Computed values

## In2AsSb [Pmc21]
MACE-MPA-0 (machine-learned potential) results
cell volume per atom: 32.8 Å3/atom